First-principles data

CsRbTiBr3I3 (C2, #5); PET-OMAD-S (machine-learned potential); shear modulus (Hill average): 5.06 GPa; Young's modulus (Hill average): 13.13 GPa
Cd5Zn3S8 (Cm); Stillinger-Weber (force field); shear modulus (Hill average): 34.29 GPa; Young's modulus (Hill average): 87.72 GPa; Poisson's ratio (Hill average): 0.279; longitudinal speed of sound in a polycrystal: 4.926 km/s; transverse speed of sound in a polycrystal: 2.726 km/s; elastic Debye temperature: 318.8 K